DFT results

compound  system  method  remark  result
bare m-HfO2(001) surface  surface Hf atom (bonded to H and 6 O; 1.1 Å below the adsorbate-free surface's top heavy atom) beside reacted trisilylamine (split into H8NSi3 (on Hf and O) and H (on Hf)), surface concentration Γ = 0.95 nm⁻²  r2SCAN+rVV10  the surface is metastable, as it has a lower form; other products may be lower  bond length Hf-H 2.00 Å; shortest bond length Hf-O 2.01 Å; longest bond length Hf-O 2.28 Å
α-cristobalite SiO2(101) with a single-silanol density of 4.9 nm⁻²  band of the C-C stretch of CH bonded to two C and Hf (the higher in wavenumber of 2 such; 2 modes per cell) at the reacting site before the step O-Hf(C5H5)(OH)2* + H2O → O-Hf(OH)3* + CpH (earlier: HfCp(NMe2)3 binds at O-H and loses NMe2 as HNMe2, then H2O replaces the grafted group's NMe2 with OH, releasing HNMe2 (twice)), in-plane cell area of 1.6 nm²  PBEsol  not checked against measurements; rough, from few k-points  infrared intensity (per cell, summed over both in-plane directions) 0.4 km/mol